Computed values

When BaAlBr6 in Fm-3m (on the lattice of CaAlBr6) is calculated with rSCAN, the calculated bandgap is 0.0 eV.
When Y2Sr3BaO6 in No. 5 is calculated with vdW-DF-cx, the calculated bandgap is 0.0 eV.
When NaCl-type barium sulfide (+1.6% (111) biaxial strain) is calculated with r²SCAN0, the calculated bandgap is 4.0 eV. In experiments on unstrained BaS (NaCl structure, Fm-3m), the band gap is 3.81 eV (2 K, indirect, X-Gamma).
When BN in F-43m (-1% biaxial strain in the (111) plane) is calculated with GW (G0W0 from PBE), the calculated bandgap is 6.1 eV. Experiment gives unstrained BN (zincblende, F-43m) a band gap of 6.4 eV (300 K, indirect).
We ran HSE12s on AlCu2Ba in No. 166 and found that its calculated bandgap is 0.0 eV.
When TiLa3Sb5 in No. 193 (-1% axial strain in the [11-20] direction) is calculated with PBEsol, the calculated bandgap is 0.0 eV.
When Ag2AsOF5 in No. 44 (-2% (001) biaxial strain) is calculated with HSE06, the calculated bandgap is 3.3 eV.
When Ti2ZrRuN4 in P-6m2 (at 9 GPa) is calculated with HSE06 (remark: doubtful: the cell isn't fully relaxed), the calculated bandgap is 0.0 eV.